Calculated properties

| Crystal | Space group | Case | Functional | Result |
|---|---|---|---|---|
| Fe<sub>2</sub>ScSi<sub>2</sub> | Pbcm | - | r2SCAN meta-GGA | largest atomic moment 2.20 μB; magnetisation 0.00 T; lead of parallel spins over the best other order -94 meV per magnetic atom |
| ordered Mg<sub>0.25</sub>Zn<sub>0.75</sub>S | P-43m | temperature: 300, mass of: Mg, mass: 65.4 | Boltzmann equation in the hybrid HSE06, with Mg's mass set to 65.4 | mean lattice thermal conductivity at 300 K by the Boltzmann equation in HSE06, with one element's mass changed 27.99 W/(m K); lattice thermal conductivity in its best direction at 300 K by the Boltzmann equation in HSE06, with one element's mass changed 27.99 W/(m K); lattice thermal conductivity in its worst direction at 300 K by the Boltzmann equation in HSE06, with one element's mass changed 27.99 W/(m K); ratio of the best direction's lattice thermal conductivity to the worst's at 300 K by the Boltzmann equation in HSE06, with one element's mass changed 1.00; mean lattice thermal conductivity with one isotope of each element at 300 K by the Boltzmann equation in HSE06, with one element's mass changed 30.24 W/(m K); mean width of the phonons, as a share of their frequency, at 300 K by the Boltzmann equation in HSE06, with one element's mass changed 1.85 % |
| Sc<sub>2</sub>GeS | R-3m | - | r2SCAN meta-GGA | volume 19.5 Å³ per atom |
| SnTiSb | Fddd | - | DFT (PBEsol) | formation energy -0.40 eV per atom |
| RhAlZn<sub>3</sub>O<sub>6</sub> | R3m | - | HSE06 hybrid DFT | computed band gap 2.85 eV |
| TaAuBa<sub>2</sub>O<sub>6</sub> | P2<sub>1</sub>/m | - | r2SCAN meta-GGA | density 8.27 g/cm³; energy above competing phases 77 meV/atom; cohesive energy 5.70 eV/atom |
| CoFe<sub>3</sub>Nb<sub>2</sub> | P6<sub>3</sub>/mmc | - | r2SCAN meta-GGA | density 8.40 g/cm³; energy above competing phases 52 meV/atom; cohesive energy 5.31 eV/atom; states at Fermi level 1.12 per eV per atom |
| BaCuPO<sub>4</sub>F | P2<sub>1</sub>2<sub>1</sub>2<sub>1</sub> | - | r2SCAN+U | formation energy -2.66 eV per atom |
| Al<sub>4</sub>CON<sub>2</sub> | Pmn2<sub>1</sub> | - | r2SCAN meta-GGA | electrons' distance to the next band at their edge 1.46 eV; holes' least distance to the next band, among the states near their edge 0.30 eV; hole mass in the lightest direction 1.01 mₑ; hole mass in the heaviest direction 1.90 mₑ; distance from the holes' edge to the other spin's 0.00 eV; holes' distance to the next band at their edge 0.47 eV |
| Ru<sub>3</sub>Mo | P6<sub>3</sub>/mmc | - | isotropic Eliashberg theory in PBEsol | superconducting temperature by isotropic Eliashberg theory 4.9 K |
| GeTe | Pnma | - | HSE06 with spin-orbit coupling | excess of the least direct gap over the band gap by HSE06 with spin-orbit coupling 0.29 eV; narrowing of HSE06's band gap by spin-orbit coupling 0.06 eV |
| Ca3Al2O6 | I4/mmm | - | Boltzmann equation in r2SCAN | share of the lattice thermal conductivity that is tunnelling between modes at 600 K by the Boltzmann equation in r2SCAN 26.00 %; ratio of the best direction's lattice thermal conductivity to the worst's at 600 K by the Boltzmann equation in r2SCAN 1.81; lattice thermal conductivity in its worst direction at 600 K by the Boltzmann equation in r2SCAN 2.67 W/(m K); mean width of the phonons, as a share of their frequency, at 600 K by the Boltzmann equation in r2SCAN 6.40 %; mean lattice thermal conductivity in r2SCAN at 600 K 4.1 W/(m K) |